Relaxed structures from a DFT study of Si on Hf's site near the interface of amorphous HfO2 on amorphous SiO2

They can include metastable forms and reference structures, such as a clean host or a free molecule. Learned potentials proposed many of the starting structures, and made any amorphous part.

A periodic cell (Hf39O150Si36, charge -2), relaxed in HSE06:
225
Lattice="11 0 0 0 11 0 0 0 24.3671" pbc="T T T"
O 3.221 2.357 0.001
O 6.945 3.593 0.035
Si 3.433 0.552 0.082
Hf 8 7.262 0.138
Si 7.961 2.328 0.18
O 5.355 9.834 0.222
O 0.79 8.915 0.435
O 1.09 3.325 0.562
Hf 4.323 7.734 0.843
O 1.87 0.492 1.03
O 7.06 1.198 0.979
O 9.27 2.784 1.059
Hf 10.56 4.653 1.139
O 6.32 7.838 1.317
Hf 0.064 10.57 1.295
O 8.692 5.697 1.437
O 8.95 8.549 1.437
Hf 7.246 9.921 1.467
O 4.079 0.927 1.732
O 9.143 0.049 1.955
Hf 2.35 2.263 2.027
O 3.183 9.016 2.114
O 0.638 5.917 2.265
O 3.489 6.608 2.443
O 4.254 3.369 2.589
Hf 5.72 1.918 2.693
O 0.239 1.416 2.841
O 0.29 9.193 2.908
O 5.783 10.75 2.914
Hf 9.273 1.816 3.005
O 7.41 3.014 2.964
O 9.864 4.122 3.222
Hf 7.958 4.957 3.202
Hf 1.785 7.709 3.161
O 1.577 3.535 3.389
Hf 9.444 8.402 3.375
O 7.587 9.198 3.37
Hf 3.705 10.444 3.372
O 6.052 5.528 3.643
Hf 4.077 5.125 3.673
O 2.618 1.07 3.826
O 8.178 0.621 4.321
Hf 0.433 5.067 4.27
O 8.396 6.725 4.296
O 10.955 7.169 4.378
O 2.255 5.986 4.601
O 2.659 8.758 4.626
O 5.471 1.646 4.66
Hf 6.623 10.183 4.822
Hf 1.159 2.008 4.908
O 10.03 2.293 5.116
O 4.614 10.176 5.141
O 3.929 3.888 5.349
O 9.387 9.158 5.331
O 7.698 4.458 5.429
O 6.155 8.25 5.451
O 0.331 0.195 5.611
O 4.55 6.311 5.565
Hf 6.621 6.314 5.587
O 1.285 3.881 5.792
Hf 9.232 0.356 6.017
O 10.224 5.322 5.973
Hf 4.122 8.382 6.115
Hf 9.86 7.325 6.152
Hf 4.495 2.191 6.308
Hf 9.148 3.625 6.5
O 2.464 1.644 6.562
Hf 2.769 5.149 6.557
O 7.33 10.678 6.668
O 8.08 6.806 7.041
O 8.417 1.851 7.125
Hf 0.863 10.079 7.12
O 0.465 8.045 7.151
O 3.176 7.006 7.449
O 2.795 9.698 7.375
O 4.917 0.549 7.529
O 5.938 2.87 7.602
O 9.868 10.352 7.724
O 5.093 8.74 7.906
O 0.057 3.032 8.015
O 3.437 3.682 7.95
O 1.264 5.517 8.029
O 5.826 5.757 8.148
Hf 6.815 0.971 8.199
Hf 1.867 2.227 8.444
O 8.874 4.291 8.396
O 0.956 0.42 8.627
Hf 1.692 7.423 8.782
Hf 7.806 6.008 8.912
Hf 4.048 10.325 8.934
Hf 5.138 3.996 9.227
Hf 10.845 4.625 9.219
O 9.782 6.47 9.335
Hf 4.929 7.358 9.332
O 3.347 1.264 9.499
O 8.453 1.086 9.635
O 0.431 8.925 9.633
O 6.137 10.433 9.583
O 3.209 8.474 9.677
Hf 10.169 10.757 9.689
O 6.963 7.574 9.823
O 3.814 5.783 9.944
O 5.98 2.181 10.063
O 6.946 4.567 10.162
O 1.412 3.547 10.281
O 1.093 6.277 10.499
Hf 7.983 2.84 10.604
O 9.084 9.268 10.655
O 9.842 3.661 10.867
Hf 10.417 7.656 10.921
O 4.014 3.631 11.007
Hf 7.081 9.348 10.976
O 10.879 0.908 11.079
O 5.158 8.33 11.305
O 3.918 10.573 11.257
Hf 4.207 1.661 11.366
Hf 2.61 5.063 11.419
Hf 0.299 2.612 11.859
O 8.991 6.657 11.988
Si 4.198 9.298 12.199
O 7.323 10.853 12.211
O 2.384 1.877 12.341
O 7.85 2.384 12.473
O 0.37 7.891 12.61
O 5.414 1.552 12.907
O 1.001 4.341 12.98
O 3.49 5.891 12.997
O 7.271 8.228 13.044
O 2.936 8.696 13.009
Si 6.965 1.157 13.078
Si 8.41 7.09 13.398
O 5.195 9.738 13.434
O 0.317 1.904 13.749
Si 1.838 1.418 13.827
O 1.938 10.844 13.988
Si 0.071 7.608 14.153
Si 6.148 8.68 14.18
O 9.62 4.158 14.298
O 7.726 5.906 14.254
Si 0.221 4.554 14.427
Si 4.316 6.04 14.363
O 5.345 7.311 14.424
O 9.477 7.84 14.367
Si 2.313 9.35 14.368
O 7.334 0.915 14.636
O 5.073 4.62 14.608
O 0.406 6.133 14.673
O 2.777 2.141 14.903
O 1.008 8.628 14.968
Si 8.409 4.778 15.2
O 6.989 9.4 15.363
O 3.4 9.344 15.559
O 3.441 6.279 15.722
O 7.209 3.841 15.796
O 0.687 3.866 15.814
Si 7.598 10.87 15.816
Si 5.587 3.924 15.982
O 4.918 2.471 16.282
O 9.162 10.962 16.256
Si 3.37 2.007 16.394
O 9.179 5.434 16.457
O 3.074 0.529 16.937
O 0.268 1.446 16.895
Si 0.864 2.958 17.133
Si 3.348 9.955 17.051
O 6.833 0.283 17.175
O 5.025 4.832 17.217
Si 4.146 6.205 17.186
O 2.469 2.934 17.373
O 5.233 7.369 17.447
Si 9.936 0.708 17.48
O 4.761 9.857 17.727
Si 8.912 5.786 18.004
O 2.349 9.083 17.963
O 7.518 6.52 18.094
O 9.098 1.906 18.211
O 3.025 6.473 18.312
Si 6.143 10.354 18.288
O 0.141 3.502 18.483
O 10.08 6.731 18.554
Si 6.383 7.502 18.579
O 6.987 9.002 18.56
O 10.223 10.627 18.64
O 8.731 4.43 18.843
Si 2.581 7.877 19.038
Si 9.664 3.155 19.088
O 5.878 0.143 19.649
O 1.207 7.589 19.75
O 5.879 7.078 20.05
Si 10.656 7.306 19.951
O 3.663 8.364 20.141
Si 9.825 10.3 20.188
O 9.966 8.707 20.366
O 8.29 10.666 20.528
O 9.609 2.864 20.682
O 7.143 2.011 20.839
Si 6.908 0.426 20.852
O 10.748 0.222 21.131
O 10.438 6.185 21.09
Si 4.716 7.562 21.087
Si 8.297 2.8 21.64
O 3.927 6.302 21.69
O 7.72 4.256 21.98
O 5.432 8.493 22.197
O 6.248 10.971 22.244
O 1.529 10.077 22.53
Si 0.518 0.352 22.559
O 1.269 1.843 22.611
O 5.11 4.205 22.633
Si 10.646 6.561 22.672
O 1.013 7.422 22.684
O 2.489 4.3 22.772
Si 3.856 5.217 22.902
O 8.512 2.005 23.045
Si 6.603 4.563 23.126
O 9.39 7.403 23.143
Si 6.075 9.642 23.148
Si 1.63 8.719 23.449
Si 1.951 2.986 23.543
O 6.745 6.088 23.514
O 10.702 5.271 23.658
O 10.569 0.232 23.836
O 3.16 8.411 23.762
O 7.538 9.242 23.761
O 4.03 5.933 24.317

A periodic cell (Hf39O150Si36, charge -2), relaxed in HSE06:
225
Lattice="11 0 0 0 11 0 0 0 24.3671" pbc="T T T"
O 7.144 3.796 0.045
Hf 7.697 7.465 0.148
Si 8.117 2.501 0.199
Si 3.564 0.6 0.323
O 1.403 3.152 0.383
O 0.877 8.898 0.442
Hf 4.048 7.41 0.841
O 2.069 0.386 0.953
O 7.201 1.368 0.98
O 9.444 2.941 1.06
O 5.902 7.786 1.145
O 9.042 8.828 1.086
Hf 0.012 4.483 1.233
Hf 0.195 10.567 1.27
Hf 7.649 10.295 1.575
O 8.398 6.305 1.742
O 4.246 0.994 1.754
O 9.349 0.286 1.879
O 3.192 8.981 2.123
O 0.176 6.354 2.311
Hf 2.356 2.327 2.373
O 3.246 6.499 2.459
O 4.26 3.365 2.712
O 1.461 4.213 2.69
O 0.358 1.575 2.821
Hf 5.809 1.958 2.836
O 0.193 9.17 2.835
Hf 9.541 7.865 2.853
O 6.017 10.77 2.922
O 7.479 3.068 2.99
Hf 9.37 1.98 3.081
O 9.848 4.199 3.201
Hf 1.754 7.826 3.244
O 7.82 9.006 3.153
Hf 7.904 5.061 3.296
Hf 3.886 10.337 3.421
Hf 3.993 5.117 3.736
O 5.986 5.493 3.783
O 2.673 0.778 3.893
O 8.249 0.59 4.201
Hf 0.351 5.231 4.273
O 8.554 6.672 4.36
O 0.01 7.346 4.502
O 5.413 1.724 4.715
O 2.193 6.072 4.665
O 2.756 8.83 4.653
Hf 6.936 9.835 4.788
Hf 1.209 1.946 4.914
O 10.033 2.286 5.111
O 4.899 10.021 5.11
O 3.903 3.918 5.417
O 8.994 9.207 5.449
O 0.279 0.049 5.513
O 7.718 4.432 5.489
O 6.237 8.015 5.49
O 1.277 3.892 5.552
O 4.433 6.302 5.625
Hf 6.494 6.088 5.875
Hf 9.222 0.352 5.979
O 10.221 5.374 6.017
Hf 9.726 7.454 6.081
Hf 4.181 8.375 6.144
Hf 4.463 2.208 6.37
Hf 9.246 3.63 6.545
O 2.456 1.629 6.611
Hf 2.712 5.185 6.568
O 7.287 10.722 6.616
O 8.418 1.864 7.1
O 8.069 6.752 7.104
Hf 0.872 10.115 7.098
O 0.4 8.115 7.155
O 2.803 9.683 7.376
O 4.893 0.541 7.531
O 3.204 6.997 7.541
O 5.922 2.867 7.641
O 9.875 10.404 7.718
O 5.111 8.746 7.919
O 0.077 3.101 7.96
O 3.396 3.694 7.974
O 1.227 5.556 8.013
O 5.841 5.731 8.037
Hf 6.818 0.95 8.149
Hf 1.85 2.224 8.481
O 8.865 4.254 8.463
O 0.943 0.436 8.642
Hf 1.637 7.467 8.749
Hf 4.043 10.333 8.941
Hf 7.819 6.006 8.957
Hf 10.842 4.645 9.244
Hf 5.104 3.967 9.265
Hf 4.874 7.348 9.326
O 9.776 6.467 9.38
O 3.349 1.271 9.515
O 8.429 1.089 9.611
O 6.124 10.438 9.575
O 3.183 8.476 9.686
O 0.411 8.947 9.68
Hf 10.148 10.745 9.683
O 6.908 7.551 9.821
O 3.865 5.737 9.978
O 5.948 2.189 10.108
O 6.892 4.579 10.16
O 1.389 3.546 10.288
O 1.102 6.287 10.486
Hf 7.976 2.849 10.555
O 9.054 9.248 10.646
O 9.836 3.668 10.881
Hf 10.415 7.661 10.948
O 3.968 3.61 11.049
Hf 7.051 9.332 10.959
O 10.845 0.911 11.072
O 5.122 8.321 11.305
O 3.897 10.568 11.274
Hf 4.205 1.646 11.396
Hf 2.595 5.064 11.435
Hf 0.276 2.599 11.871
O 8.981 6.638 11.986
Si 4.172 9.288 12.21
O 7.3 10.835 12.186
O 2.358 1.841 12.354
O 7.863 2.369 12.424
O 0.367 7.85 12.641
O 5.425 1.549 12.93
Si 6.981 1.151 13.046
O 0.977 4.334 12.987
O 3.453 5.887 13.027
O 7.25 8.2 13.025
O 2.919 8.687 13.037
Si 8.388 7.065 13.392
O 5.178 9.722 13.441
Si 1.809 1.387 13.837
O 0.291 1.885 13.758
O 1.894 10.814 14.023
O 7.694 5.881 14.238
Si 0.051 7.576 14.182
Si 6.135 8.655 14.164
O 9.594 4.145 14.318
Si 0.197 4.53 14.434
Si 4.291 6.03 14.386
O 5.33 7.292 14.427
O 9.454 7.809 14.37
Si 2.293 9.325 14.403
O 7.4 0.894 14.589
O 5.034 4.602 14.623
O 0.382 6.104 14.713
O 2.759 2.095 14.916
O 0.99 8.594 14.999
Si 8.37 4.763 15.202
O 6.994 9.368 15.334
O 3.376 9.319 15.602
O 0.671 3.813 15.801
O 7.178 3.809 15.783
O 3.444 6.283 15.761
Si 7.598 10.841 15.77
Si 5.56 3.9 15.989
O 4.896 2.448 16.292
O 9.144 10.902 16.266
Si 3.354 1.97 16.405
O 9.09 5.444 16.473
O 0.261 1.384 16.901
O 3.068 0.496 16.969
O 6.755 0.277 17.07
Si 0.847 2.907 17.116
Si 3.318 9.919 17.1
O 5.023 4.811 17.234
Si 4.162 6.196 17.22
O 2.447 2.897 17.376
Si 9.941 0.622 17.487
O 5.269 7.343 17.477
O 4.715 9.821 17.824
Si 8.872 5.705 18.046
O 2.308 9.045 18.005
Si 6.133 10.375 18.239
O 9.11 1.795 18.26
O 7.537 6.517 18.26
O 0.111 3.475 18.441
O 3.044 6.459 18.352
O 7.005 9.041 18.516
O 10.108 6.537 18.618
Si 6.398 7.542 18.623
O 10.22 10.505 18.617
O 8.655 4.301 18.799
Si 9.663 3.089 19.075
Si 2.528 7.834 19.082
O 5.952 0.261 19.552
O 1.156 7.503 19.783
Si 10.614 7.173 20.015
O 5.872 7.218 20.109
O 3.562 8.335 20.222
Si 9.799 10.169 20.158
O 9.853 8.571 20.329
O 8.298 10.642 20.537
O 9.722 2.859 20.678
Si 6.961 0.504 20.775
O 7.275 2.071 20.813
O 10.788 0.003 21.106
Si 4.677 7.6 21.144
O 10.368 6.097 21.195
Si 8.415 2.854 21.641
O 4.02 6.258 21.732
O 7.865 4.328 21.954
O 6.191 0.121 22.127
O 5.321 8.635 22.221
O 1.235 1.772 22.415
Si 0.568 0.278 22.497
O 2.655 4.072 22.554
O 5.274 4.133 22.564
O 0.77 7.578 22.607
O 1.709 10.11 22.582
Si 3.945 5.045 22.819
Si 10.519 6.555 22.774
O 8.617 2.095 23.066
Si 6.721 4.641 23.068
Si 5.727 9.932 23.092
O 9.17 7.271 23.211
Si 2.139 2.751 23.339
O 6.673 6.182 23.395
Si 1.613 8.691 23.406
O 3.481 1.885 23.724
O 3.095 8.168 23.663
O 10.652 0.167 23.803
O 10.837 5.366 23.84
O 7.001 9.573 24.05
O 4.501 10.471 24.019
O 3.939 5.608 24.315

A periodic cell (Hf79O300Si71, charge +2), relaxed in HSE06:
450
Lattice="11 11 0 -11 11 0 0 0 24.3671" pbc="T T T"
O -4.033 14.663 0.077
O 7.262 14.726 0.125
Hf -2.948 7.452 0.164
Hf -7.607 10.722 0.151
Si 4.092 11.466 0.161
Si 8.096 13.33 0.183
Si -3.002 13.405 0.201
Hf -3.09 18.374 0.193
O 1.529 3.157 0.348
O 1.78 13.799 0.33
Hf 4.58 6.914 0.583
O 1.002 19.738 0.837
Hf -6.65 7.532 0.852
O 1.121 8.584 0.9
O -3.977 12.299 0.925
O 3.096 10.345 0.992
O 7.089 12.271 0.953
O -1.551 2.634 1.073
O -4.783 8.104 1.116
O -1.695 13.895 1.09
Hf -0.051 4.217 1.154
O 6.171 8.059 1.181
O -9.236 11.434 1.242
Hf -0.659 15.786 1.209
O -1.912 8.941 1.286
Hf -3.753 10.163 1.394
O 4.196 12.47 1.42
Hf 7.231 10.098 1.494
Hf -0.202 10.435 1.459
O -2.363 16.812 1.516
O -2.14 19.609 1.46
Hf -0.052 21.57 1.534
O 2.051 11.052 1.687
O -7.393 9.336 1.808
O -6.86 11.951 1.759
O -2.469 6.436 1.943
O -1.986 11.274 1.894
O 9.002 11.05 2.018
Hf -8.46 13.233 1.977
O 0.679 5.795 2.112
O 3.534 6.612 2.241
Hf 2.308 13.286 2.16
O 0.605 16.892 2.28
O 3.41 17.731 2.439
O -6.781 14.437 2.528
O 0.257 12.277 2.672
Hf -5.271 12.97 2.724
O 4.152 14.473 2.734
Hf 1.405 7.611 2.809
O 5.587 10.868 2.779
Hf 5.671 13.078 2.824
O -5.115 10.851 2.938
O 0.027 1.138 3.038
O 1.285 3.41 3.038
O 0.008 9.134 3.017
O -3.554 14.02 3.011
O 7.36 14.096 2.963
Hf -1.838 1.853 3.119
O -1.221 4.154 3.089
Hf -1.693 12.905 3.087
Hf 1.547 18.703 3.127
O 0.103 20.205 3.052
Hf -1.813 8.143 3.225
O -3.519 9.117 3.174
Hf -3.095 5.068 3.348
Hf 3.563 10.467 3.296
O -1.186 15.16 3.267
O 7.403 9.292 3.374
Hf -7.225 10.491 3.433
O 1.407 14.475 3.407
Hf -3.105 15.958 3.412
Hf -1.771 19.423 3.473
O -4.983 16.593 3.643
Hf 4.043 5.218 3.679
O -5.014 5.574 3.711
O 2.735 8.776 3.76
O -8.4 12.116 3.799
Hf 4.024 16.247 3.771
O 2.723 12.164 3.939
Hf 0.372 4.987 4.211
O -0.162 7.035 4.197
O -8.269 8.825 4.348
O -2.776 11.601 4.29
O 8.044 11.655 4.346
Hf 0.392 16.053 4.347
O -2.686 17.786 4.384
O -0.128 18.157 4.36
O 2.189 5.954 4.46
O -2.723 6.706 4.541
O -5.659 12.74 4.623
O 2.173 17.036 4.599
O 5.479 12.605 4.745
Hf -4.28 10.028 4.812
Hf 6.445 10.308 4.847
Hf 1.063 1.877 4.876
O -1.057 2.307 5.103
O -6.285 10.162 5.148
O 4.41 10.166 5.073
Hf 1.19 12.984 5.072
O -0.92 13.297 5.11
O -1.837 9.085 5.228
O 3.89 3.937 5.282
O 3.897 14.909 5.372
O -1.704 20.17 5.361
O -3.353 4.432 5.49
O 4.474 6.372 5.511
O -4.875 8.16 5.477
O 6.091 8.309 5.483
O -3.307 15.506 5.47
O 1.277 3.806 5.597
O 4.449 17.32 5.609
O -10.744 11.173 5.711
O 0.335 11.154 5.695
Hf -4.454 17.366 5.745
Hf -4.456 6.229 5.845
O 1.281 14.898 5.816
O -0.804 5.28 5.915
Hf -1.786 11.306 6.012
O -0.81 16.341 6.017
Hf -1.231 7.308 6.084
Hf -6.912 8.411 6.113
Hf 9.145 11.312 6.056
Hf 4.102 8.409 6.162
Hf -1.163 18.343 6.205
Hf -6.587 13.234 6.314
Hf 4.448 13.229 6.386
Hf 2.69 5.149 6.494
Hf -1.859 3.606 6.584
O -3.702 10.677 6.635
O -8.609 12.639 6.551
Hf -1.828 14.602 6.6
Hf 2.753 16.166 6.633
O 7.228 10.679 6.66
O 2.426 12.674 6.662
O 0.419 8.028 7.035
O -2.899 6.813 7.133
O -2.612 12.841 7.063
O 8.368 12.828 7.143
O -2.935 17.887 7.081
O 0.461 19.057 7.13
O 3.057 7.019 7.325
O -8.244 9.735 7.314
O 2.744 9.706 7.31
Hf 0.777 10.047 7.282
Hf 0.799 21.099 7.265
O 4.864 11.541 7.517
O -6.125 11.575 7.488
O 3.144 18.038 7.469
O -5.099 13.896 7.557
O 5.902 13.877 7.633
O -1.231 10.338 7.739
O 9.766 10.354 7.766
O 0.009 3.075 7.929
O 3.4 3.698 7.866
O 5.047 8.706 7.868
O -5.942 8.755 7.865
O 1.224 5.476 7.967
O -5.141 5.776 8.05
O -0.009 14.081 7.977
O 3.416 14.693 7.975
O 1.248 16.52 8.042
O -5.153 16.82 8.009
Hf -4.242 11.992 8.162
Hf 6.754 11.987 8.241
Hf 1.822 2.245 8.45
O -2.18 4.268 8.468
O -2.197 15.278 8.454
Hf 1.808 13.253 8.564
Hf 1.638 7.382 8.723
O -10.139 11.485 8.709
O 0.851 11.483 8.703
Hf 1.658 18.431 8.802
Hf 4.004 10.335 8.95
Hf -6.969 10.355 8.918
Hf -3.21 17.061 8.937
Hf -3.175 6.042 8.999
Hf -0.176 4.617 9.236
Hf -5.904 15.01 9.192
O -1.188 6.472 9.308
Hf -6.111 7.378 9.315
Hf 5.111 15.011 9.281
Hf -0.186 15.653 9.255
O -1.214 17.5 9.283
Hf 4.896 7.361 9.365
O 0.422 8.932 9.489
O -4.903 10.464 9.54
O -7.674 12.286 9.464
O 3.313 12.251 9.51
O -7.823 8.503 9.644
O 3.17 8.458 9.606
O 6.057 10.42 9.569
O 8.398 12.117 9.646
O -2.581 12.166 9.582
O 0.403 19.955 9.574
Hf 10.061 10.805 9.746
Hf -0.963 10.853 9.717
O -4.086 7.608 9.791
O 6.92 7.597 9.821
O 3.812 5.764 9.871
O 3.833 16.776 9.943
O -5.043 13.223 10.011
O 5.944 13.196 10.07
O -4.149 15.645 10.137
O 1.38 3.516 10.236
O -4.118 4.615 10.195
O 1.363 14.534 10.278
O 1.099 6.265 10.456
O 1.076 17.277 10.501
O -1.937 9.28 10.617
Hf -3.053 13.93 10.551
Hf 7.964 13.894 10.609
O 9.041 9.264 10.658
O -1.161 3.661 10.873
Hf -0.571 7.703 10.88
O -1.178 14.708 10.872
Hf -0.592 18.687 10.919
Hf 7.036 9.35 11.005
Hf -3.958 9.361 10.964
O -7.022 14.637 10.969
O 3.966 14.621 11.021
O -0.21 11.925 11.137
O -0.217 0.884 11.17
O -7.103 10.59 11.238
O -5.886 8.349 11.26
O 5.095 8.32 11.292
O 3.876 10.562 11.263
Hf 2.59 5.059 11.433
Hf 4.173 12.649 11.416
Hf -6.804 12.668 11.366
Hf 2.593 16.072 11.468
Hf 0.291 2.595 11.882
O -2.003 6.654 11.881
Hf 0.239 13.624 11.92
O -2.007 17.637 11.916
O -3.645 10.91 12.097
O 7.315 10.905 12.133
Si -6.815 9.319 12.193
Si 4.171 9.296 12.222
O -8.624 12.87 12.332
O 2.34 12.875 12.345
O -3.15 13.448 12.406
O 7.818 13.438 12.465
O 0.383 7.917 12.556
O 0.371 18.91 12.588
O 1.03 4.353 12.93
O -3.726 8.207 12.94
O 5.409 12.543 12.924
O -5.555 12.56 12.867
O 3.486 5.893 12.981
O 7.271 8.203 12.968
O -8.047 8.715 13.038
Si -3.99 12.188 13.009
O 1.022 15.351 12.977
O 3.484 16.91 13.005
O 2.934 8.693 13.053
Si 6.977 12.176 13.058
Si -2.585 7.066 13.307
Si -2.588 18.059 13.338
O 5.229 9.729 13.403
O -5.754 9.75 13.376
O 0.337 1.928 13.767
Si -9.145 12.424 13.842
O 0.304 12.915 13.789
Si 1.827 12.423 13.854
O -9.04 10.854 14.011
O 1.949 10.852 14.002
Si 0.073 7.622 14.104
Si 6.171 8.648 14.14
Si -4.812 8.672 14.116
Si 0.077 18.621 14.139
O -3.259 5.885 14.167
O -3.285 16.874 14.171
O -1.347 4.177 14.253
O -1.526 7.822 14.274
O -1.359 15.173 14.271
O -1.529 18.811 14.309
Si 0.249 4.571 14.392
Si 4.315 6.035 14.358
O -5.628 7.32 14.376
O 5.358 7.295 14.382
Si -8.671 9.361 14.407
Si 2.3 9.358 14.406
Si 0.237 15.572 14.437
Si 4.336 17.056 14.365
O -3.506 11.895 14.518
O 0.439 6.151 14.611
O 7.455 11.869 14.565
O -5.951 15.607 14.597
O 5.077 15.629 14.591
O 0.432 17.15 14.66
O -8.192 13.149 14.897
O 2.787 13.146 14.906
O 0.969 8.648 14.952
O 1.002 19.643 14.962
Si -2.576 4.779 15.148
Si -2.607 15.766 15.149
O 7.06 9.338 15.293
O -3.913 9.369 15.258
O -7.589 9.341 15.607
O 3.372 9.335 15.608
O -3.768 3.829 15.731
O 3.479 6.313 15.735
Si -3.335 10.849 15.715
Si 7.654 10.812 15.745
O -3.795 14.817 15.738
O 3.501 17.322 15.743
O 0.721 3.884 15.77
O 0.689 14.874 15.818
Si -5.412 14.914 15.967
Si 5.616 14.933 15.958
O -1.824 10.918 16.312
O 9.185 10.862 16.293
O -6.07 13.466 16.286
O 4.94 13.49 16.269
O -1.842 5.444 16.425
Si -7.615 13.008 16.398
Si 3.398 13.02 16.395
O -1.894 16.458 16.418
O 0.278 1.44 16.826
O -4.273 11.285 16.938
O -7.912 11.531 16.947
O 0.292 12.433 16.889
O 6.756 11.244 17.001
O 3.126 11.541 16.954
Si 0.871 2.955 17.078
Si -7.646 9.962 17.101
Si 3.329 9.963 17.096
Si 0.885 13.949 17.125
Si 4.207 6.225 17.189
O -5.949 15.83 17.21
O 5.104 15.858 17.204
Si 4.243 17.241 17.19
O 2.467 2.934 17.361
O 5.361 7.331 17.442
O -5.636 7.387 17.419
O 2.488 13.942 17.368
Si -0.989 11.637 17.51
Si 10.007 11.644 17.459
O 4.721 9.799 17.823
O -6.271 9.869 17.875
Si -2.047 5.7 18.002
O -8.649 9.088 18.017
O 2.311 9.116 18.023
Si -2.05 16.703 17.995
O -3.299 6.64 18.197
Si -4.829 10.439 18.172
Si 6.139 10.379 18.191
O 9.126 12.786 18.226
O 3.093 6.533 18.325
O -1.825 12.777 18.337
O 3.137 17.513 18.339
O -3.316 17.597 18.287
O 0.111 3.489 18.408
O -3.958 9.116 18.513
O 0.159 14.485 18.475
O -0.741 17.466 18.53
O -0.756 6.41 18.638
Si 6.464 7.537 18.603
Si -4.503 7.59 18.555
O 7.004 9.063 18.567
O -0.606 10.525 18.629
O 10.42 10.596 18.632
O -2.351 4.308 18.762
O -2.299 15.314 18.77
Si -1.338 3.092 19.03
Si 2.566 7.894 19.067
Si -1.293 14.109 19.1
Si 2.61 18.876 19.071
O -4.891 11.43 19.417
O 5.998 11.347 19.451
O 1.214 7.585 19.833
O 1.236 18.574 19.805
Si -0.305 18.187 19.895
O -5.035 7.178 20.029
Si -0.313 7.152 19.994
O 5.908 7.131 20.076
Si -1.09 10.107 20.125
Si 9.886 10.146 20.096
O -7.351 8.332 20.24
O 3.625 8.352 20.221
O -1.191 8.498 20.234
O -1.161 19.537 20.17
O 8.425 10.756 20.394
O -2.519 10.776 20.462
O -1.279 2.836 20.643
Si 7.042 11.536 20.639
Si -3.903 11.567 20.662
O -1.268 13.952 20.729
O 7.248 13.11 20.828
O -3.712 13.145 20.887
Si -6.224 7.517 21.067
Si 4.708 7.527 21.079
O -0.5 17.151 21.133
O -0.049 10.672 21.216
O -0.426 6.132 21.253
O -0.14 21.716 21.257
Si -2.563 2.839 21.631
O 4.087 17.172 21.648
O 3.983 6.214 21.701
Si -2.562 13.92 21.701
O -4.675 10.935 21.919
O -3.04 4.323 22.028
O 6.337 10.943 21.956
O -3.091 15.403 22.141
O -5.569 8.448 22.247
O 2.656 3.825 22.329
O 5.379 8.473 22.256
O 1.305 12.527 22.393
O -5.682 15.103 22.367
O 0.97 1.704 22.546
Si 3.896 4.857 22.606
Si 0.689 11.011 22.596
O 2.857 14.883 22.586
Si -10.606 11.187 22.687
O 5.395 15.162 22.717
Si -0.421 17.513 22.701
Si -0.246 6.395 22.844
Si 4.028 16.031 22.811
O 0.87 18.524 22.825
Si -4.831 9.721 22.927
Si 6.112 9.734 22.942
O 1.774 9.805 22.897
O 1.174 7.165 23.038
O -9.295 10.178 23.048
O 8.606 13.005 23.036
O -2.386 13.085 23.1
Si -4.361 15.587 23.145
Si 2.13 2.588 23.24
Si -4.138 4.625 23.183
Si 2.346 13.468 23.198
O -1.761 18.26 23.152
O -1.424 7.336 23.345
O 3.595 12.372 23.332
O -4.108 6.149 23.608
O -3.447 9.366 23.697
O -7.695 12.608 23.733
O -0.242 16.264 23.726
Si 1.588 19.624 23.708
O -0.309 5.053 23.785
Si 1.829 8.435 23.789
O -7.794 8.529 23.839
O 7.438 9.347 23.782
O -4.552 17.084 23.778
O -0.196 11.001 23.939
O 10.466 10.934 23.957
O 3.385 8.1 24.053
O 3.85 5.247 24.16
O -5.66 10.311 24.205
O 5.271 10.436 24.204
O 3.972 16.824 24.217
